Compound & Symmetry & Case & Method & Calculated band gap [eV] \\
\hline
Pb2ZrTiO6 & P4mm & at 2.5 GPa & DFT-HSE06 & 2.97 \\